DFT results

Al4AsPSb2 (space group No. 111) was studied in PBE, where its energy of mixing from Al2AsSb and Al2PSb in the P-4m2 structure equals 1.135 meV/atom.